Computed values

With LAK ΔSCF on r2SCAN geometries, we obtain for the nearest metal to an H on metal at an O vacancy holding one H (charge -1; with two electrons trapped on metals) in a-In-Ga-O (cation ratio In:Ga = 3:1) (remark: not checked against measurements; a learned potential made the glass; most sites may ionize in a larger cell; some sites aren't minima in HSE06; some sites include a lasting rearrangement of the glass; most sites are probably less stable than at charge +1) a 1σ spread of the Ga 2p core-level binding-energy shift over 7 sites where that atom is Ga of 0.16 eV.